Computed values

* scandium magnesium hafnium phosphide (Sc2MgHfP4) [P2/m, monoclinic]: DFT (r2SCAN) computed bandgap 0.00 eV
* Mn3(P2O7)2 [P1]: r2SCAN+U m_h* (7° from b*) 4.1 mₑ, effective mass of holes at 4° to the c-axis 9.5 mₑ